Calculated properties

Q: What does DFT-HSE06 give for a Br-for-Ge substitution (BrGe) in zincblende Ge₀.₅Si₀.₅ (ordered model, charge +1) (remark: rough, as its electronic state depends on the k-points)?
A: The distance from Br to Si (the 4 nearest Si) is 2.71 Å.